Simulation summary

Formula, Case, Method, Remark, Energy barrier from the adsorbed reactants to the transition state [eV], Energy of the transition state with respect to the infinitely separated reactants [eV], Reverse activation barrier with respect to the adsorbed final state [eV]
amorphous SiO2 with 4.1 F per nm², "etch step (*O)2SiF2 + HF(g) + H2O(g) → (*O)SiF3 + *OH + H2O(g) (HF breaking the Si-O back bond, with H2O as the proton's relay), at the Si that starts bonded to F at 1.56, F at 1.58, O at 1.60 and O at 1.61 Å, whose 1.61 Å bond breaks, 1.45 nm² cell", RPBE//r2SCAN+rVV10, "r2SCAN+rVV10 missed its lab check on barriers; one patch of a glass that a learned potential made; one site of one small amorphous model; the surface is metastable, as it has a lower form", 0.35, 0.33, 0.62